{"formula": "tetragonal PtIrZr4", "sg": "No. 124", "case": "neutral Ir vacancy (VIr), 24-atom supercell, referenced to the pure elements", "xc": "r2SCAN+SOC", "remark": "doubtful: it includes the strain energy of another functional's geometry", "formation energy [eV]": 3.57}
{"formula": "Y3CuGa2Al3", "sg": "P31m", "case": "neutral Al vacancy, 27-atom cell, from the pure elements", "xc": "r2SCAN meta-GGA", "formation energy [eV]": 1.81}
{"formula": "hexagonal MoSnTe4", "sg": "No. 187", "case": "neutral Sn antisite on the Te site (SnTe) (next to 3 Sn), 24-atom supercell, referenced to the pure elements", "xc": "MS-PBEl", "remark": "doubtful: it includes the strain energy of another functional's geometry", "formation energy [eV]": -0.26}
{"formula": "rhombohedral In2ScKBr6", "sg": "No. 146", "case": "neutral Br vacancy (VBr) (site 1 of 2), 30-atom supercell, referenced to the pure elements", "xc": "PET-OMat-S (machine-learned potential)", "formation energy [eV]": 2.81}